First-principles data

Formula, Space group, Case, experiment, Method, Remark, Result
Sn2Mg5(010) slab, "Ibam, #72", 14.1 Å slab, -, DFT-r2SCAN, -, average nearest-neighbor distance ⟨dNN⟩ 2.945 angstrom; vertical distance between the film's topmost and bottommost nuclei 13.41 angstrom; minimum interatomic distance 2.912 angstrom
In4IrCa(001) slab, "Pmma, #51", 7.4 Å slab, -, DFT-HSE06, -, density of states within about 0.2 eV of the Fermi energy 0.808 states/eV per atom
niobium hemicarbide (Nb2C), "Pnnm, #58", -, "NbC0.5 (alloy, orthorhombic): band gap = 0 eV (a metal, no gap)", DFT-PBEsol, -, theoretical energy gap 0.00 eV
NpOSe, "P4/nmm, #129", -, -, DFT-PBEsol, doubtful, density of states within about 0.4 eV of the Fermi energy 1.670 states/eV per atom; degree of spin polarisation around EF 98.56 %
ordered SnTe1.5S0.5, "Fmm2, #42", -, -, rVV10, -, theoretical energy gap 0.00 eV
Bi4S3O3, "Cc, #9", -, -, DFT-r2SCAN, doubtful: it includes the strain energy of another functional's geometry, "E_mix (ref. Bi2O3 and Bi2S3, both P31c) 36.80 meV per atom"
NiPt3RhW, "Cmcm, #63", -, -, DFT-r2SCAN, -, volume per atom 14.3 A^3/atom
CaBSi, "P-6m2, #187", -, -, PET-OMat-S (machine-learned potential), -, volume per atom 16.1 A^3/atom